Computed values

uncovered (110) face of tungsten, surface W atom (bonded to 10 W, and to F and Cl of the adsorbate; 0.1 Å above the adsorbate-free surface's top heavy atom) beside reacted ClF3 (split into Cl (on W) and 3 × F (on W)), coverage 0.88 per nm² | r2SCAN on r2SCAN+rVV10 geometries (remark: other products may be lower) | ground-state partial charge on W from Bader analysis 0.24 e | net Bader charge of the core-ionized tungsten atom, core-hole charge included -0.28 e
amorphous In-Ga-Zn oxide (In:Ga:Zn = 2:2:1), O atom (bonded to 2 Ga and 1 Zn at 1.84 to 1.95 Å), defect-free, quenched sample 8 | HSE06 on r2SCAN geometries (remark: such values missed their lab check; a learned potential made the glass) | ¹⁷O NMR quadrupolar coupling parameter C_Q 5.37 MHz
gas-phase dissociative electron attachment e⁻ + InCl2(dmae) → InCl2⁻ + dmae, dmae: 2-dimethylaminoethoxo | r2SCAN-D4//ωB97X-D3(BJ) (remark: not checked against measurements) | 0 K thermochemical limit for the reaction 0.37 eV
elementary step CH2C(CH)C(CH2)O* + O* → CH2C(C)C(CH2)O* + OH* on Ru(10-11) | optB88-vdW//rev-vdW-DF2 (remark: the same calculation in rev-vdW-DF2 missed its lab check) | barrier height from the separately adsorbed reactants 1.42 eV